Crystal, Space group, Case, Method, Remark, Result
w-AlN, -, "O_N-B_Al pair, charge +1, Cs symmetry, local vibrational mode: the 2nd highest of 2", HSE06 at r²SCAN's lattice, may lie within the host's longitudinal optical band, mode frequency (harmonic) 977 1/cm
monoclinic ZrO2, P21/c, "C on O's site next to C on O's site, charge +4, at a 3-fold site of O, C1 symmetry, local vibrational mode: the 3rd highest of 3", PBEsol at r²SCAN's lattice, "its lab check passed, but had no case like this", mode frequency (harmonic) 936 1/cm
clean 2×1-reconstructed Si(001) surface, -, "band of the symmetric C-H stretch of CH3 bonded to Si (one mode per cell) at the reacting site after the step SiH3CH3(g) → SiH2CH3* + H* (at the two atoms of one dimer (bare Si and bare Ge)), 2.4 nm² surface cell", r²SCAN+rVV10, the product may have lower forms, harmonic normal-mode frequency 3010 1/cm; Morse-corrected vibrational frequency 2883 1/cm; harmonic band position after H → D exchange 2161 1/cm
OH-terminated α-cristobalite SiO2(101) with 4.9 single Si-OH groups per nm², -, "band of the Si-O stretch of OH bonded to Si (mixed with the motion of the slab's own bonds; bend of OH bonded to Si; the higher in wavenumber of 2 such; one mode per cell) at the reacting site after the step O-H* + HfCl4 → O-HfCl3* + HCl, 1.6 nm² surface cell", r²SCAN+rVV10, such values missed their lab check in r2SCAN+rVV10; the product may have lower forms, harmonic normal-mode frequency 967 1/cm; harmonic band position after H → D exchange 944 1/cm
hydroxyl-terminated monoclinic HfO2(-111) with 2.3 terminal and 2.3 bridged OH per nm² plus 2.3 coadsorbed H2O per nm², -, "band of the O-H stretch of OH bonded to Hf (3 modes per cell), 1.3 nm² surface cell", r²SCAN+rVV10, such values missed their lab check in r2SCAN+rVV10, ω_harm (intensity-weighted mean) 3800 1/cm; Morse-corrected vibrational frequency 3614 1/cm; harmonic band position after H → D exchange 2766 1/cm
amorphous Al2O3 with 7.2 OH per nm², -, "band of the bend of OH bonded to two Al (the highest in wavenumber of 6 such; one mode per cell), 1.1 nm² cell", rev-vdW-DF2, "such values missed their lab check in r2SCAN+rVV10; one small patch, and a learned potential made the glass", harmonic normal-mode frequency 1094 1/cm
4H-SiC, P6_3mc, "P_C-Cl_C pair, 4H polytype, charge -1, C1 symmetry, local vibrational mode: the highest of 2, in a phonon gap", PBEsol at r²SCAN's lattice, "its lab check passed, but had no case like this", mode frequency (harmonic) 643 1/cm
β-Si3N4(0001) with 6.0 NH2/nm² and 6.0 NH/nm², -, "gain peak (mostly the antisymmetric C-H stretch of CH3 bonded to Si) in the infrared difference spectrum (after less before, reacting groups only, field normal to the surface, 20 cm-1 line width) of the step N-H* + SiMe3Cl → N-SiMe3* + HCl, 1.5 nm² surface cell", r²SCAN+rVV10, such values missed their lab check in r2SCAN+rVV10; the product may have lower forms, harmonic normal-mode frequency 3091 1/cm
ordered Hf0.5Zr0.5O2, Pc, "H_i-Sc_Hf pair, polar orthorhombic phase, Hf and Zr in alternate (001) planes, charge +1, C1 symmetry, local vibrational mode: the 3rd highest of 3, a bend or wag of H across its bond to O", PBEsol at r²SCAN's lattice, may lie within the host's longitudinal optical band, mode frequency (harmonic) 834 1/cm
(2×1)-reconstructed Ge(100) surface with each dimer capped by one OH and one H and all OH on the same side of the row, -, "band of the symmetric Mo-O stretch of O bonded to Mo (one mode per cell) at the reacting site after the step O-H* + MoO2Cl2 → O-MoO2Cl* + HCl, 1.3 nm² surface cell", rev-vdW-DF2, the product may have lower forms, harmonic normal-mode frequency 960 1/cm
zinc-blende SiGe, F-43m, "vacancy of Si next to interstitial H, an ordered alloy, charge 0, Cs symmetry, local vibrational mode: the 2nd highest of 3, a bend or wag of H across its bond to Ge", r²SCAN, a nearby empty level may soften the modes too much, "mode frequency (harmonic) 573 1/cm; ω_harm (64-site cell, 1 k-point) 583 1/cm"
hexagonal La2O3, -, "H_i-H_i pair, charge +2, at a 4-fold site of O, C1 but nearly Cs symmetry, local vibrational mode: the 2nd highest of 6, shared by the defect's H and H", RPBE at r²SCAN's lattice, -, mode frequency (harmonic) 3026 1/cm
gaseous Ir(OH), -, name: hydroxoiridium, ωB97X-D3(BJ), -, harmonic wavenumber of normal mode 1 of 3 in order of increasing frequency 690 1/cm; harmonic wavenumber of normal mode 2 of 3 in order of increasing frequency 956 1/cm; harmonic wavenumber of normal mode 3 of 3 in order of increasing frequency 3795 1/cm
2H-WSe2, P6_3/mmc, "H_i-H_i pair, 2H polytype, at the measured lattice, charge 0, Ci but nearly C2h symmetry, local vibrational mode: the 2nd highest of 5, mainly a rattling of the whole H2 molecule", GGA-PBEsol, -, mode frequency (harmonic) 671 1/cm
gaseous BF2Br⁺, -, "doublet, cation of: bromodifluoroborane", ωB97X-D3(BJ), -, harmonic wavenumber of normal mode 1 of 6 in order of increasing frequency 209 1/cm; harmonic wavenumber of normal mode 2 of 6 in order of increasing frequency 282 1/cm; harmonic wavenumber of normal mode 3 of 6 in order of increasing frequency 518 1/cm; harmonic wavenumber of normal mode 4 of 6 in order of increasing frequency 552 1/cm; harmonic wavenumber of normal mode 5 of 6 in order of increasing frequency 1144 1/cm; harmonic wavenumber of normal mode 6 of 6 in order of increasing frequency 1681 1/cm
HfSiO4, I41/amd, "Al on Si's site next to interstitial H, charge 0, C1 symmetry, local vibrational mode: the 2nd highest of 4, a bend or wag of H across its bond to O", r²SCAN, may lie within the host's longitudinal optical band, mode frequency (harmonic) 1166 1/cm; harmonic LVM frequency with one ¹⁶O located 0.98 Å from the defect H replaced by ¹⁸O 1164 1/cm